Simulation summary

* Al8Cu5Ir2 (P4/mmm): r2SCAN meta-GGA mass density 7.42 g cm⁻³, energy above the convex hull of competing phases 85 meV/atom, energy of cohesion 4.58 eV/atom, Fermi-level density of states 0.27 per eV per atom